First-principles data

compound & symmetry & case & theory & work function φ [eV] \\
\hline
Mg5Sb & Cmmm & (100) surface, 6.6 Å film & PBEsol & 3.83 \\
monoclinic Sr₂PdAg & P2₁/m, monoclinic & (010) slab, film thickness 6.9 Å & HSE06 & 2.83 \\
B1 PuSb & - & (001) slab, film thickness 15.3 Å & PBEsol & 4.09 \\
monoclinic Nb₄Pt & C2/m, monoclinic & (100) slab, film thickness 13.2 Å & PBEsol & 3.67 \\
CuGa2Te4 & - & (101) film, about 10 Å thick (on the ordered crystal's own axes) & LDA & 5.25 \\
cubic TiTaW₂ & F4̄3m, cubic & (110) slab, film thickness 11.2 Å & N12 & 4.37 \\
Zr₃TaSe₈ & - & two-dimensional structure & HSE06 & 5.10 \\
RhPd2In6 & P-3m1 & (11-20) surface, 4.5 Å film & PBEsol & 4.31 \\